Computed values

crystal & case & functional & remark & result \\
\hline
clean NiAl(110) & surface Al atom (bonded to 6 Ni and 4 Al, and to I of the adsorbate; 0.1 Å below the adsorbate-free surface's top heavy atom; one of 4 alike) beside reacted SiI4 (split into Si (on Al and Ni) and 4 × I (on Al and Ni)), coverage 1.08 per nm² & PBEsol ΔSCF on r2SCAN+rVV10 geometries & its lab check passed, but had no case like this; its calibration, in a metal, may not carry over; other products may be lower & Al 2p3/2 BE (vs. E$_F$, one-point calibration to experiment) 72.73 eV \\
AlN (0001) face with adsorbed fluorine (F/top-layer Al atomic ratio = 0.75) & surface Al atom (bonded to F and 3 N; 1.8 Å below the adsorbate-free surface's top heavy atom; Al-F 1.80 Å, Al-N 1.88 Å) beside reacted HCl (split into Cl (on Al) and H (on F)), coverage 1.00 per nm² & r2SCAN ΔSCF on r2SCAN+rVV10 geometries & its lab check passed, but had no case like this; the slab has an unscreened polarization field; the slab's own field lowers the top's lines by roughly 0.55 eV against the substrate's; its calibration, in a metal, may not carry over; other products may be lower & aluminum 2p3/2 ionisation energy referred to the adsorbate-free surface's vacuum level after calibration against a single measured line 80.56 eV \\
amorphous Al2O3 with 7.2 OH per nm² & surface Al atom (bonded to 4 O, and to C of the adsorbate; 1.6 Å below the adsorbate-free surface's top heavy atom) beside intact adsorbed MgCp2, coverage 0.90 per nm² & HSE06 ΔSCF on r2SCAN+rVV10 geometries & its lab check passed, but had no case like this; one small patch, and a learned potential made the glass; the surface is metastable, as it has a lower form; partly dissociated, with a bond stretched by over 18%; its calibration, in a metal, may not carry over; a bond of the surface opens & aluminum 2p3/2 ionisation energy referred to the adsorbate-free surface's vacuum level after calibration against a single measured line 79.27 eV \\
α-cristobalite SiO2(101) with 4.9 single silanols per nm² & Al atom (bonded to F and 2 C, and to O of the surface) of intact adsorbed AlMe2F, coverage 0.61 per nm² & PBEsol ΔSCF on r2SCAN+rVV10 geometries & its lab check passed, but had no case like this; its calibration, in a metal, may not carry over & aluminum 2p3/2 ionisation energy referred to the adsorbate-free surface's vacuum level after calibration against a single measured line 79.19 eV \\
gaseous aluminium trichloride dimer (Al2Cl6) & Al atom (bonded to 4 Cl; one of 2 alike), isolated molecule & RPBE ΔSCF on r2SCAN+rVV10 geometries & its lab check passed, but lacked some of these elements; its calibration, in a metal, may not carry over & Al 2p3/2 BE (vs. E$_{vac}$, one-point calibration to experiment) 82.33 eV \\
dimerized Si(100) (2×1) with a monolayer of H, one on each dimer atom & Al atom (in C5H13AlO; bonded to O and 2 C, and to Si of the surface) of reacted AlMe2(OiPr) (inserted into a surface Si-Si bond), coverage 0.85 per nm² & PBEsol ΔSCF on r2SCAN+rVV10 geometries & its lab check passed, but had no case like this; its calibration, in a metal, may not carry over; other products may be lower & aluminum 2p3/2 ionisation energy referred to the adsorbate-free surface's vacuum level after calibration against a single measured line 77.34 eV \\
clean RuAl(110) & surface Al atom (bonded to 6 Ru and 3 Al, and to In of the adsorbate; 0.2 Å below the adsorbate-free surface's top heavy atom) beside intact adsorbed InMe3, coverage 1.00 per nm² & RPBE ΔSCF on r2SCAN+rVV10 geometries & its lab check passed, but had no case like this; its calibration, in a metal, may not carry over; at best metastable, as a reacted form is lower & Al 2p3/2 BE (vs. E$_F$, one-point calibration to experiment) 71.66 eV \\
Ru(0001)-(2×2) with 0.25 ML of O in hcp sites & Al atom (bonded to 3 N, and to O of the surface) of intact adsorbed Al(NMe2)3, coverage 0.99 per nm² & PBEsol ΔSCF on r2SCAN+rVV10 geometries & its lab check passed, but had no case like this; its calibration, in a metal, may not carry over & Al 2p3/2 BE (vs. E$_F$, one-point calibration to experiment) 72.96 eV \\
Mo(110), with half a layer of O in threefold hollows (2×1) & Al atom (in C4H10AlO; bonded to O and C, and to 2 O of the surface) of reacted AlMe2(OiPr) (split into C4H10AlO (on Mo and O) and CH3 (on Mo)), coverage 0.89 per nm² & RPBE ΔSCF on r2SCAN+rVV10 geometries & its lab check passed, but had no case like this; its calibration, in a metal, may not carry over; other products may be lower & Al 2p3/2 BE (vs. E$_F$, one-point calibration to experiment) 74.10 eV \\
bare m-HfO$_2$($\bar{1}$11) surface & Al atom (bonded to 2 C and Cl, and to O of the surface) of intact adsorbed AlMe2Cl, coverage 0.76 per nm² & r2SCAN ΔSCF on r2SCAN+rVV10 geometries & its lab check passed, but had no case like this; its calibration, in a metal, may not carry over & aluminum 2p3/2 ionisation energy referred to the adsorbate-free surface's vacuum level after calibration against a single measured line 78.44 eV \\
bare Al(111) & surface Al atom (bonded to 9 Al, and to In of the adsorbate; 0.1 Å above the adsorbate-free surface's top heavy atom; one of 2 alike) beside reacted InMe3 (split into C2H6In (on Al) and CH3 (on Al)), coverage 0.91 per nm² & RPBE ΔSCF on r2SCAN+rVV10 geometries & its lab check passed, but had no case like this; other products may be lower & Al 2p3/2 BE (vs. E$_F$, one-point calibration to experiment) 72.56 eV; ΔBE(Al 2p3/2) vs. the substrate peak -0.09 eV \\
Ir(111) surface with a 1/4 ML (2×2) oxygen overlayer in fcc hollow sites & Al atom (in C4H10AlO; bonded to O and C, and to O and Ir of the surface) of reacted AlMe2(OiPr) (split into C4H10AlO (on Ir and O) and CH3 (on O)), coverage 0.98 per nm² & RPBE ΔSCF on r2SCAN+rVV10 geometries & its lab check passed, but had no case like this; its calibration, in a metal, may not carry over; other products may be lower & Al 2p3/2 BE (vs. E$_F$, one-point calibration to experiment) 72.54 eV \\